{"formula": "a-InGaZnO4 (low density, 5.24 g/cc)", "case": "nearest metal to an H on metal at an O vacancy holding one H (charge +1)", "xc": "LAK ΔSCF on r²SCAN geometries", "remark": "not checked against measurements; a learned potential made the glass; without the cell's charged background, about 0.2 eV higher per unit of positive charge; some sites aren't minima in HSE06; some sites include a lasting rearrangement of the glass", "core-level Ga 2p binding-energy shift (relative to its element's mean in the defect-free film, mean over 13 sites where that is Ga) [eV]": 0.19, "core-level Ga 2p binding-energy shift (relative to its element's mean in the defect-free film, lowest of 13 sites where that is Ga) [eV]": -0.32, "core-level Ga 2p binding-energy shift (relative to its element's mean in the defect-free film, highest of 13 sites where that is Ga) [eV]": 0.64, "core-level Zn 2p binding-energy shift (relative to its element's mean in the defect-free film, mean over 7 sites where that is Zn) [eV]": 0.31, "core-level Zn 2p binding-energy shift (relative to its element's mean in the defect-free film, lowest of 7 sites where that is Zn) [eV]": -0.02, "core-level Zn 2p binding-energy shift (relative to its element's mean in the defect-free film, highest of 7 sites where that is Zn) [eV]": 0.91}
{"formula": "wurtzite GaN", "case": "P_N-F_N associate, charge 0, atom: Ga with 2 N at 1.98 to 1.99 Å, 1 P at 2.28 Å, 1 Ga at 2.51 Å and 1 F at 2.56 Å, 2.3 Å from the defect", "xc": "r²SCAN ΔSCF", "remark": "such values missed their lab check, which had only other elements", "core-level Ga 2p binding-energy shift (relative to the perfect crystal) [eV]": -0.65, "initial-state part of the Ga 2p shift (relative to the perfect crystal) [eV]": -0.15, "final-state (screening) part of the Ga 2p shift (relative to the perfect crystal) [eV]": -0.50}
{"formula": "In-Ga-Zn oxide (amorphous, 1:4:1 metal atomic ratio)", "case": "Ga atom (neighbours O at 1.83, 1.96, 1.98 and 2.05 Å; H at 1.67 Å; nearest metal Zn at 2.99 Å; 1.67 Å from the defect) at an O vacancy holding one H (charge -1; as H on metal; the missing O was bonded to 3 Ga; nearest metals Ga at 1.8 Å, Ga at 2.0 Å, Ga at 2.3 Å, In at 2.8 Å and Ga at 2.9 Å)", "xc": "LAK ΔSCF on r²SCAN geometries", "remark": "not checked against measurements; a learned potential made the glass; metals trap two of the electrons, and in HSE06 such forms are almost never as stable as charge +1; includes a lasting rearrangement of the glass; without the cell's charged background, about 0.2 eV higher per unit of positive charge", "core-level Ga 2p binding-energy shift (relative to its element's mean in the defect-free film) [eV]": 0.37}
{"formula": "amorphous In-Ga-Zn oxide (In:Ga:Zn = 1:3:6)", "case": "Ga atom (with a share of the trapped electrons; neighbours O at 1.84, 1.93 and 1.95 Å; nearest metal Zn at 2.34 Å; 1.53 Å from the defect) at an O vacancy (charge 0; the missing O was bonded to 1 Ga and 2 Zn; nearest metals Ga at 1.5 Å, Zn at 1.6 Å, Zn at 2.6 Å, Ga at 2.9 Å and Zn at 3.7 Å)", "xc": "LAK ΔSCF on r²SCAN geometries", "remark": "not checked against measurements; a learned potential made the glass; includes a lasting rearrangement of the glass", "core-level Ga 2p binding-energy shift (relative to its element's mean in the defect-free film) [eV]": -0.97}
{"formula": "β-Ga2O3", "sg": "C2/m", "case": "As on O's site, charge -1, on the O site with 3 Ga at 1.84 to 1.94 Å, atom: Ga with 3 O at 1.85 to 1.87 Å and 1 As at 2.25 Å, 2.2 Å from the defect", "xc": "PBEsol ΔSCF on r²SCAN geometries", "remark": "such values missed their lab check, which had only other elements", "core-level Ga 2p binding-energy shift (relative to the same site in the perfect crystal) [eV]": -0.67, "core-level Ga 2p binding-energy shift (relative to the mean over Ga's sites in the perfect crystal) [eV]": -0.60}
{"formula": "amorphous In-Ga oxide (In:Ga = 1:1)", "case": "Ga atom (neighbours O at 1.82, 1.83, 1.84 and 1.89 Å; nearest metal Ga at 2.99 Å), defect-free, quenched sample 1", "xc": "HSE06 ΔSCF on r²SCAN geometries", "remark": "not checked against measurements; a learned potential made the glass", "core-level Ga 2p binding-energy shift (relative to its element's mean in the defect-free film) [eV]": 0.02}
{"formula": "zincblende AsGa", "case": "V_Ga-V_As associate, charge -2, atom: Ga with 4 As at 2.41 to 2.48 Å, 3.9 Å from the defect", "xc": "HSE06 ΔSCF on r²SCAN geometries", "remark": "such values missed their lab check, which had only other elements; one k-point can split like atoms by about 0.3 eV", "core-level Ga 2p binding-energy shift (relative to the perfect crystal) [eV]": -0.72}
{"formula": "diamond cubic Si", "sg": "Fd-3m", "case": "Ga on Si's site next to Sb on Si's site, charge 0, atom: Ga with 3 Si at 2.36 Å and 1 Sb at 2.60 Å, part of the defect", "xc": "PBEsol ΔSCF on r²SCAN geometries", "remark": "such values missed their lab check, which had only other elements; one k-point can split like atoms by about 0.3 eV", "core-level Ga 2p binding-energy shift (relative to Ga on Si's site at charge -1) [eV]": 0.58}
{"formula": "In-Ga-Zn oxide (amorphous, 1:3:2 metal atomic ratio)", "case": "Ga atom (with a share of the trapped electrons; neighbours O at 1.88, 1.89 and 1.90 Å; nearest metal Ga at 2.48 Å; 1.66 Å from the defect) at an O vacancy holding one H (charge -1; as H on metal; the missing O was bonded to 1 In and 2 Ga; nearest metals Ga at 1.5 Å, Ga at 1.7 Å, In at 2.7 Å, Zn at 3.1 Å and In at 3.5 Å)", "xc": "HSE06 ΔSCF on r²SCAN geometries", "remark": "not checked against measurements; a learned potential made the glass; metals trap two of the electrons, and in HSE06 such forms are almost never as stable as charge +1; without the cell's charged background, about 0.2 eV higher per unit of positive charge", "core-level Ga 2p binding-energy shift (relative to its element's mean in the defect-free film) [eV]": -0.35}
{"formula": "a-In-Ga-O (cation ratio In:Ga = 3:1)", "case": "Ga atom (neighbours O at 1.86, 1.91 and 1.97 Å; H at 1.54 Å; nearest metal In at 3.15 Å; 1.54 Å from the defect) at interstitial H (charge -1; as H on metal; nearest metals Ga at 1.5 Å, Ga at 3.0 Å, In at 3.0 Å, Ga at 3.1 Å and Ga at 3.2 Å)", "xc": "HSE06 ΔSCF on r²SCAN geometries", "remark": "not checked against measurements; a learned potential made the glass; usually not the lowest form at this charge; without the cell's charged background, about 0.2 eV higher per unit of positive charge", "core-level Ga 2p binding-energy shift (relative to its element's mean in the defect-free film) [eV]": -0.23}
{"formula": "In-Ga-Zn oxide (amorphous, 3:1:1 metal atomic ratio)", "case": "Ga atom (with a share of the trapped electrons; neighbours O at 1.85, 1.85, 1.89 and 1.91 Å; nearest metal In at 2.95 Å; 2.2 Å from the defect) at an O vacancy (charge 0; the missing O was bonded to 3 In and 1 Ga; nearest metals In at 2.1 Å, In at 2.1 Å, Ga at 2.2 Å, In at 2.4 Å and In at 2.6 Å)", "xc": "LAK ΔSCF on r²SCAN geometries", "remark": "not checked against measurements; a learned potential made the glass; it may ionize in a larger cell", "core-level Ga 2p binding-energy shift (relative to its element's mean in the defect-free film) [eV]": 0.42}
{"formula": "a-In-Ga-O (cation ratio In:Ga = 1:2)", "case": "Ga atom (neighbours O at 1.83, 1.87 and 1.88 Å; H at 1.59 Å; nearest metal In at 2.86 Å; 1.59 Å from the defect) at an O vacancy holding two H (charge +2; as one H on metal and a hydroxyl; the missing O was bonded to 1 In and 2 Ga; nearest metals Ga at 1.8 Å, In at 2.1 Å, Ga at 2.2 Å, In at 3.3 Å and Ga at 3.6 Å)", "xc": "r²SCAN ΔSCF", "remark": "not checked against measurements; a learned potential made the glass; the structure isn't a minimum in HSE06; without the cell's charged background, about 0.2 eV higher per unit of positive charge", "core-level Ga 2p binding-energy shift (relative to its element's mean in the defect-free film) [eV]": -0.04}